Calculated properties

[PBEsol+DMFT] cubic CaCu3Ge4O12 (Im-3): max. long-lived d moment (PM state) = 0.860 Bohr magnetons, largest instantaneous d-shell magnetic moment = 0.939 Bohr magnetons
[PBEsol+DMFT] Co2Pd6Ni (Fmmm): max. long-lived d moment (PM state) = 1.861 Bohr magnetons, largest instantaneous d-shell magnetic moment = 1.994 Bohr magnetons
[PBEsol+DMFT] Cr2Al (P-3m1), (10-10) surface, 3.5 Å film: max. long-lived d moment (PM state) = 0.306 Bohr magnetons, largest instantaneous d-shell magnetic moment = 2.019 Bohr magnetons, QP mass enhancement = 1.331
[PBEsol+DMFT] CsCl-type CoSi (Pm-3m), Cd(Co), site fraction 1/16: max. long-lived d moment (PM state) = 0.266 Bohr magnetons, largest instantaneous d-shell magnetic moment = 1.327 Bohr magnetons
[PBEsol+DMFT] rhombohedral FeZnSn2O6 (R3): max. long-lived d moment (PM state) = 3.859 Bohr magnetons, largest instantaneous d-shell magnetic moment = 3.879 Bohr magnetons
[PBEsol+DMFT] tetragonal Rh2In2Sn (P4/mbm): max. long-lived d moment (PM state) = 0.041 Bohr magnetons, largest instantaneous d-shell magnetic moment = 1.115 Bohr magnetons, QP mass enhancement = 1.070
[PBEsol+DMFT] NiTe2V2O10 (P-1): max. long-lived d moment (PM state) = 1.786 Bohr magnetons, largest instantaneous d-shell magnetic moment = 1.854 Bohr magnetons
[PBEsol+DMFT] famatinite (Cu3SbS4), Mn(Cu) (site 1 of 2), site fraction 1/12: max. long-lived d moment (PM state) = 4.300 Bohr magnetons, largest instantaneous d-shell magnetic moment = 4.360 Bohr magnetons
[PBEsol+DMFT] WCoPt2 (I4/mmm), (100) surface, 3.8 Å film: max. long-lived d moment (PM state) = 1.675 Bohr magnetons, largest instantaneous d-shell magnetic moment = 1.905 Bohr magnetons
[PBEsol+DMFT] D019 Fe3Ge (P63/mmc), Al substituting for Fe, 1 in 18: max. long-lived d moment (PM state) = 1.498 Bohr magnetons, largest instantaneous d-shell magnetic moment = 2.175 Bohr magnetons
[PBEsol+DMFT] monoclinic CdCuBi4S8 (C2/m): max. long-lived d moment (PM state) = 0.085 Bohr magnetons, largest instantaneous d-shell magnetic moment = 0.463 Bohr magnetons, QP mass enhancement = 1.032
[PBEsol+DMFT] 24R-SiC (R3m), Cu substituting for Si (site 5 of 8), 12.5% Cu: max. long-lived d moment (PM state) = 0.015 Bohr magnetons, largest instantaneous d-shell magnetic moment = 0.490 Bohr magnetons
[PBEsol+DMFT] orthorhombic Mo4Fe3 (Cmmm): max. long-lived d moment (PM state) = 0.667 Bohr magnetons, largest instantaneous d-shell magnetic moment = 1.921 Bohr magnetons
[PBEsol+DMFT] hexagonal FeNiAs (P-62m) (remark: not the ground state): max. long-lived d moment (PM state) = 1.332 Bohr magnetons, largest instantaneous d-shell magnetic moment = 2.104 Bohr magnetons
[PBEsol+DMFT] tetragonal Mn3Co5Ni2 (P4mm), Fe(Co) (site 1 of 5), x_Fe = 20% (remark: not the ground state): max. long-lived d moment (PM state) = 2.213 Bohr magnetons, largest instantaneous d-shell magnetic moment = 2.821 Bohr magnetons
[PBEsol+DMFT] tetragonal MgNbZn2(110) surface (P4/mmm), film thickness 4.1 Å: max. long-lived d moment (PM state) = 0.214 Bohr magnetons, largest instantaneous d-shell magnetic moment = 1.832 Bohr magnetons, QP mass enhancement = 1.114
[PBEsol+DMFT] wurtzite ZnTe (P63mc), Ni substituting for Zn, 1 in 18: max. long-lived d moment (PM state) = 0.790 Bohr magnetons, largest instantaneous d-shell magnetic moment = 1.045 Bohr magnetons
[PBEsol+DMFT] RbNiInCl6 (P312), (11-20) surface, 6.3 Å film: max. long-lived d moment (PM state) = 1.897 Bohr magnetons, largest instantaneous d-shell magnetic moment = 1.925 Bohr magnetons
[PBEsol+DMFT] orthorhombic FeAg3F7 (Cmmm) (remark: not the ground state): max. long-lived d moment (PM state) = 4.817 Bohr magnetons, largest instantaneous d-shell magnetic moment = 4.835 Bohr magnetons
[PBEsol+DMFT] tetragonal Mn2Fe4Ga2C (P4/mmm), Pb(Ga), x_Pb = 25%: max. long-lived d moment (PM state) = 2.350 Bohr magnetons, largest instantaneous d-shell magnetic moment = 2.877 Bohr magnetons
[PBEsol+DMFT] cubic Co3IrAl4 (Im-3m): max. long-lived d moment (PM state) = 0.189 Bohr magnetons, largest instantaneous d-shell magnetic moment = 1.331 Bohr magnetons, QP mass enhancement = 1.438
[PBEsol+DMFT] C15 NbCo2 (Fd-3m), Sb(Nb), site fraction 1/8: max. long-lived d moment (PM state) = 0.274 Bohr magnetons, largest instantaneous d-shell magnetic moment = 1.752 Bohr magnetons
[PBEsol+DMFT] rhombohedral BaB2VO6 (R-3): max. long-lived d moment (PM state) = 0.987 Bohr magnetons, largest instantaneous d-shell magnetic moment = 1.524 Bohr magnetons
[PBEsol+DMFT] monoclinic FeIr5 (Cm): max. long-lived d moment (PM state) = 1.917 Bohr magnetons, largest instantaneous d-shell magnetic moment = 2.487 Bohr magnetons, QP mass enhancement = 2.146
[PBEsol+DMFT] hexagonal Zr3Rh2AuAl3 (P-62m), neutral N(i), 27-atom simulation cell: max. long-lived d moment (PM state) = 0.082 Bohr magnetons, largest instantaneous d-shell magnetic moment = 1.246 Bohr magnetons
[PBEsol+DMFT] 2H-GaP, Ni(Ga), site fraction 1/18: max. long-lived d moment (PM state) = 0.286 Bohr magnetons, largest instantaneous d-shell magnetic moment = 0.987 Bohr magnetons
[PBEsol+DMFT] monoclinic Ti2ZrMoSeS7 (Cm): max. long-lived d moment (PM state) = 1.099 Bohr magnetons, largest instantaneous d-shell magnetic moment = 2.030 Bohr magnetons
[PBEsol+DMFT] tetragonal RuCuCo2Al4 (I4/mmm), neutral Cu(Ru), 32-atom simulation cell: max. long-lived d moment (PM state) = 0.154 Bohr magnetons, largest instantaneous d-shell magnetic moment = 1.364 Bohr magnetons
[PBEsol+DMFT] orthorhombic Sr4Ti4O11 (Pmm2): max. long-lived d moment (PM state) = 0.194 Bohr magnetons, largest instantaneous d-shell magnetic moment = 1.275 Bohr magnetons
[PBEsol+DMFT] hexagonal FePt2 (P-62m): max. long-lived d moment (PM state) = 2.787 Bohr magnetons, largest instantaneous d-shell magnetic moment = 2.954 Bohr magnetons
[PBEsol+DMFT] monoclinic ordered CrGaSe1.5S1.5 (Cm): max. long-lived d moment (PM state) = 3.189 Bohr magnetons, largest instantaneous d-shell magnetic moment = 3.393 Bohr magnetons
[PBEsol+DMFT] L12 NbRh3: max. long-lived d moment (PM state) = 0.065 Bohr magnetons, largest instantaneous d-shell magnetic moment = 1.705 Bohr magnetons